Simulation summary

Formula & Symmetry & experiment & Functional & G-modulus [GPa] & Tensile modulus [GPa] \\
\hline
BaSr3Fe2Ti2O12 & P4/mmm & - & r2SCAN+U & 109 & 270 \\
BaMn$_4$FeGaAs$_2$ & P4/mmm, No. 123 & - & r²SCAN & 40 & 101 \\
Ni$_3$W$_7$O$_{20}$ & C2/m, No. 12 & - & r²SCAN & 116 & 301 \\
Sn$_3$O$_2$Br$_2$ & P2$_1$/m, No. 11 & - & r2SCAN+rVV10 & 11 & 28 \\
epsilon-Cu$_3$Sb & Pmmn, No. 59 & - & GGA-PBEsol & 26 & 74 \\
K2Zr6C3O6 & P-31m & - & r²SCAN & 69 & 173 \\
Ca4IrO6 & R-3c & - & r²SCAN & 47 & 125 \\
KNaMg$_2$H$_6$ & R32, No. 155 & - & r²SCAN & 30 & 71 \\
Gd1 Ge15 I1 Te31 & P1, no. 1 & - & r2SCAN+rVV10 & 11 & 27 \\
Hf3Pt2CuInSn2 & P3m1 & - & r²SCAN & 71 & 183 \\
LiCuMgSnS$_4$ & Pc, No. 7 & - & r²SCAN & 21 & 56 \\
La3InTe2 & Immm & - & r2SCAN+rVV10 & 27 & 70 \\
BaPdPt$_2$ & Cm, No. 8 & - & r²SCAN & 47 & 125 \\
ordered FeGa$_{0.25}$Al$_{0.75}$ & Pmmm, No. 47 & - & r²SCAN & 80 & 202 \\
FeAl & P4/mmm, No. 123 & FeAl (B2, Pm-3m): Young's modulus = 261 GPa & r²SCAN & 82 & 206 \\
Ba$_8$Ga$_3$ & P$\bar{1}$, No. 2 & - & GGA-PBEsol & 6 & 16 \\